formula	symmetry	system	functional	remark	result
monoclinic HfO2	P21/c	C on O's site next to W on Hf's site, in its lowest form at each charge	DD-r2SCAN	not checked against measurements	Ω_rel for q = -1 with EF at the valence-band maximum 4.7 Å^3; Ω_rel for q = -1 with EF at the conduction-band minimum 3.4 Å^3
Ce-substituted wurtzite ZnO (cation-site fraction 4.17%) with compensating cation vacancies (cation-site fraction 4.17%)	-	zero pressure, one Zn44Ce2O48 SQS, single-domain state	LDA	not checked against measurements	elastic modulus C11 200 GPa; elastic modulus C12 122 GPa; elastic modulus C13 111 GPa; elastic modulus C33 225 GPa; elastic modulus C44 37 GPa
amorphous AlOF	-	ligand transfer F* + SiBr4 → Br* + SiFBr3, which hands Br to a top Al atom (originally bonded to 4 F and 2 O), cell area 1.39 nm²	transition-state theory on r2SCAN+rVV10	this method missed its lab check on barriers; a lower path may exist; one site of one small amorphous model; the barrier may be largely the molecule's release from another site; the starting site has a lower form	common logarithm of the reaction frequency per free site in s⁻¹ at 150 °C, gas supplied at 1 Torr -8.9; common logarithm of the reaction frequency per free site in s⁻¹ at 250 °C, gas supplied at 1 Torr -7.2; common logarithm of the reaction frequency per free site in s⁻¹ at 350 °C, gas supplied at 1 Torr -6.1; log10 of the kinetic constant in s⁻¹ for the adsorbed molecule passing over the barrier at 150 °C -3.9; log10 of the kinetic constant in s⁻¹ for the adsorbed molecule passing over the barrier at 250 °C -0.9; log10 of the kinetic constant in s⁻¹ for the adsorbed molecule passing over the barrier at 350 °C 1.1
the aqueous cleavage of the Si-N bond of Si(NH2)3-NHSi(OH)3 (a cluster model of silicon nitride) by HF with H3O⁺	-	3 further explicit waters, etchant at 1 mol/L, its parts already together, associative path	r2SCAN-D4/SMD//B3LYP-D4	this method missed its lab check	complexation free energy at 25 °C (reactant complex minus separated reactants) -49.6 kJ mol⁻¹; G_rel(TS2) at 25 °C (Si–O bond making, isolated reactants = 0) -79.3 kJ mol⁻¹
a free-standing (111) film of 5 cation layers cut from polar orthorhombic (Pca21) Hf0.5Zr0.5O2	-	polar axis c, Hf and Zr in alternate planes, with 2 × (F⁻ added on the positive face and O replaced by F on the negative face) per 45 Å² cell	r2SCAN+rVV10	not checked against measurements	vacuum level step across the film (positive-polarization side minus negative-polarization side) 0.10 eV; ionization potential change ΔI compared with the bare slab (bulk valence band top to vacuum level, both faces averaged) -0.75 eV
monoclinic ZrO2	No. 14	Cl_O–La_Zr complex, charge +1, spin 1/2, on the O site with 3 Zr at a mean 2.09 Å, about C1 symmetry, nucleus: Zr with 7 O at 2.06 to 2.26 Å, 2.26 Å from the atom with the most spin	PBEsol on HSE06 geometries	this charge is never the stable one	quadrupole interaction constant eQV_zz/h for zirconium-91 -31.8 MHz; net spin within the atom's Voronoi cell -0.005 electrons
aqueous cleavage of the Si-Si bond of SiF-Si at a corner of a ten-atom cage cut from silicon and capped with H, as on a (111) face (a cluster model of silicon) by water (helped by NH3)	-	extra explicit waters: 3, etchant: 1 M, mechanism: associative	ωB97M-V/SMD//B3LYP-D4	this method missed its lab check	reactant complex (RC) electronic energy relative to infinitely separated reactants -29.7 kJ mol⁻¹; E_elec rel. to isolated reactants (TS1, Si-O formation/H transfer) -10.0 kJ mol⁻¹; Eel(INT1, adduct) − Eel(separated reactants) -53.0 kJ mol⁻¹; electronic energy of the second intermediate (bond cleaved, new group on the central atom) relative to the separated reactants -40.1 kJ mol⁻¹; third-step (H transfer) transition-state electronic energy relative to the reactants at infinite separation 0.0 kJ mol⁻¹; ΔEel(separated reactants → product complex) -117.8 kJ mol⁻¹
amorphous In-Zn oxide (In:Zn = 1:3)	-	Zn atom (bonded to 4 O; 3.86 Å from the defect) at interstitial H (charge +1; as a hydroxyl; nearest metals Zn at 2.4 Å, Zn at 2.5 Å, Zn at 2.7 Å, In at 2.8 Å and Zn at 3.0 Å)	HSE06 on r2SCAN geometries	such values missed their lab check; a learned potential made the glass	⁶⁷Zn NMR quadrupolar coupling parameter C_Q -15.9 MHz
amorphous Ga-Zn mixed oxide with a molar Ga-to-Zn ratio of 2:1	-	O atom (bonded to 2 Ga and 1 Zn; 2.60 Å from the defect) at an O vacancy holding two H (charge 0; as two H on metals; the missing O was bonded to 2 Ga and 1 Zn; nearest metals Ga at 1.7 Å, Zn at 1.8 Å, Ga at 2.1 Å, Ga at 3.0 Å and Ga at 3.3 Å)	LAK on r2SCAN geometries	such values missed their lab check; a learned potential made the glass	electric quadrupole coupling constant C_Q of the O-17 nucleus 4.64 MHz
(2×1)-reconstructed Ge(100) surface with each dimer atom capped by a single F	-	etch step (*Ge)2(*GeF)GeF + Br2(g) → (*Ge)2GeBrF + *GeBrF (Br2 breaking the Ge-Ge dimer bond), in-plane cell area of 1.28 nm²	RPBE//r2SCAN+rVV10	not checked against measurements	energy of adsorption before reaction (negative = favourable) 0.14 eV; ΔE_rxn from isolated reactants to product -1.68 eV
LaF3(0001) surface	-	ligand transfer F* + TiCl4 → Cl* + TiFCl3, which hands Cl to a top La atom (originally bonded to 9 F; already with 1 Cl in place of as many F), cell area 1.33 nm²	r2SCAN+rVV10	this method missed its lab check on barriers; a lower path may exist; other bonds change too	activation energy from the adsorbed state 0.44 eV; energy of the TS referenced to the separated reactants -0.84 eV; reverse barrier from the adsorbed products 0.76 eV; effective barrier including desorption, defined as the largest rise from any state to a later state 1.26 eV
orthorhombic Ni2Si	No. 62	Pd solute, rich limits from the elemental reference phases or the onset of spontaneous vacancy formation, neglecting secondary compound phases	optB86b-vdW on r2SCAN geometries	the same calculation in r2SCAN missed its lab check	equilibrium activation energy for diffusion by the Ni vacancy mechanism, relative to its most stable site (Ni-rich limit) 2.40 eV; equilibrium activation energy for diffusion by the Ni vacancy mechanism, relative to its most stable site (Si-rich limit) 1.58 eV
amorphous multicomponent oxide with In, Ga and Zn cations in a mole ratio of 1:1:2	-	Zn atom (with a share of the trapped electrons; neighbours O at 1.97, 2.03 and 2.08 Å; nearest metal Zn at 2.42 Å; 1.64 Å from the defect) at an O vacancy with one H 2.4 Å away (charge -1; as H on metal; the missing O was bonded to 1 In, 1 Ga and 2 Zn; the metals nearest to the vacant site are Zn at 1.5 Å, Zn at 1.6 Å, In at 2.0 Å, Ga at 3.0 Å and Ga at 3.6 Å)	r2SCAN	a learned potential made the glass; it may ionize in a larger cell; metals trap two of the electrons, and in HSE06 such forms are almost never as stable as charge +1; includes a lasting rearrangement of the glass	defect-induced increase in the s-electron population of the atom's sphere 0.07
amorphous In-Zn mixed oxide with a molar In-to-Zn ratio of 5:1	-	O atom (bonded to 4 In; 3.39 Å from the defect) at an O vacancy holding one H (charge +1; as H on metal; the missing O was bonded to 4 In; nearest metals In at 2.0 Å, In at 2.3 Å, In at 2.5 Å, In at 2.9 Å and Zn at 3.4 Å)	r2SCAN	such values missed their lab check; a learned potential made the glass; the sign means little, as η is near 1	electric quadrupole coupling constant C_Q of the O-17 nucleus 1.41 MHz; quadrupolar asymmetry 0.95
(2×1)-reconstructed silicon (100) surface with one fluorine atom bonded to each dimer atom	-	one impact of a neutral 50 eV Ar atom, incident along the surface normal, on a trajectory passing 1.28 Å from the F atom 1.5 Å above the top and 1.26 Å from the Si atom at the top, substrate at 0 K, depth measured down from the topmost host atom, negative above it	r2SCAN molecular dynamics	one trajectory, not a mean	projectile dNN (t = 330 fs) 3.57 angstrom
hexagonal BN	-	Al_B–Al_B complex, at the measured lattice, charge +1, spin 1/2, about C2 symmetry, nucleus: B with 3 N at 1.41 to 1.43 Å, 1.41 Å from the atom with the most spin	HSE06	-	¹¹B quadrupolar coupling constant CQ 3.87 MHz; η_EFG 0.15; net spin within the atom's Voronoi cell -0.002 electrons; spin-up minus spin-down s occupation in the atom's PAW sphere -0.005 electrons; p-projected spin magnetization within the atom's PAW sphere -0.012 electrons
amorphous In-Zn mixed oxide with a molar In-to-Zn ratio of 1:1	-	Zn atom (neighbours O at 1.92, 1.94 and 1.95 Å; H at 1.65 Å; nearest metal In at 2.90 Å; 1.65 Å from the defect) at an O vacancy holding one H (charge +1; as H on metal; the missing O was bonded to 3 In and 1 Zn; nearest metals Zn at 1.8 Å, In at 2.2 Å, In at 2.3 Å, In at 2.8 Å and In at 2.9 Å)	LAK on r2SCAN geometries	such values missed their lab check; a learned potential made the glass	⁶⁷Zn NMR quadrupolar coupling parameter C_Q -12.3 MHz; quadrupolar asymmetry 0.45
rutile SnO2	P42/mnm	Cu on Sn's site, net spin 3 μB at charge 0 and 2 μB at charge -1	HISS	the spin is unsure; such values missed their lab check	ΔE_rel at q = 0, initial geometry q = -1 1.23 eV; electron–phonon coupling strength (Huang–Rhys factor) in charge state 0, from the geometry of charge state -1 35; effective harmonic phonon energy of the q = 0 potential energy curve in the 0/-1 configuration coordinate diagram 30 meV; ΔE_rel at q = -1, initial geometry q = 0 1.26 eV; electron–phonon coupling strength (Huang–Rhys factor) in charge state -1, from the geometry of charge state 0 33; effective harmonic phonon energy of the q = -1 potential energy curve in the 0/-1 configuration coordinate diagram 33 meV
Co substituting for Ni at the Σ7 (321)[-111] symmetric tilt grain boundary in CsCl-type NiAl	-	1.09 solute atoms per nm²	LDA + Landauer transport	the same calculation in r2SCAN missed its lab check on pure metals' clean boundaries; what a magnetic solute adds depends strongly on the functional; the functionals differ on the solute's moment; may not be converged; its magnetic state is unsure	solute contribution to the specific grain boundary resistance 0.061 fΩ m²; area-normalized resistance 0.755 fΩ m²; R̄ 44.2 %; area-normalised Landauer conductance, G/A 0.5858 ×10¹⁵ S/m²
bare β-Mo2N(001)	-	ordered monolayer of the carboxylic acid C9H18O2 (R-COOH → RCOO* + ½ H2, R = octyl)	optB88-vdW on rev-vdW-DF2 geometries	not checked against measurements; r2SCAN+rVV10's magnetism here may be an artefact; the uncoated surface has a lower, rebuilt form; a small difference, which magnifies errors	energy change per molecule added on taking the packing density from 3.69 to 5.54 per nm² (negative if energy is released) -3.7 eV
amorphous InGaZnO4 with 6.9 OH per nm²	-	band of the bend of OH bonded to Mo (mixed with the torsion of OH bonded to Mo; one mode per cell) at the reacting site after the step O-MoO2Cl* + H2O → O-MoO2(OH)* + HCl (earlier: MoO2Cl2 binds at O-H and loses Cl as HCl), 1.2 nm² cell	r2SCAN+rVV10	one small patch, and a learned potential made the glass; the product may have lower forms	portion of the band attributable to the stated motion 54 %
clean (111) surface of copper	-	one impact of a neutral 25 eV Xe atom, impacting along the normal, in-plane distances 0.71 Å and 1.90 Å from two uppermost Cu atoms, at 0 K	r2SCAN molecular dynamics	one trajectory, not a mean	reflected Xe kinetic energy 3.25 eV; fraction of incident energy retained by the reflected Xe 13.0 %; off-normal exit angle of the reflected Xe projectile 7 degrees; scattering angle of reflected Xe relative to the incident direction 173 degrees
hexagonal Ta2AlC	No. 194	N bound to the C vacancy	RPBE on rescaled r2SCAN geometries	not checked against measurements	log₁₀(N_vac/N_host) for a trapped N fraction of 0.5 at T = 100 °C -14.3; log₁₀(N_vac/N_host) for a trapped N fraction of 0.5 at T = 400 °C -8.2; log₁₀(N_vac/N_host) for a trapped N fraction of 0.5 at T = 800 °C -5.4
O interstitial defect in the vicinity of the monoclinic ZrO2(001)/a-SiO2 interface	-	4.1 Å into the amorphous SiO2 from interface 1, bonded to 2 Si at charge 0, bonded to 2 Si at charge -2, Fermi level at the VBM of monoclinic ZrO2, against O2 molecules	r2SCAN	one site in one model; includes a wider rearrangement of the stack; the defect moves or rebonds away from this site; not converged with the cell's size; its depth differs with its charge; not checked against measurements	formation energy of the defect with charge q = -2 5.12 eV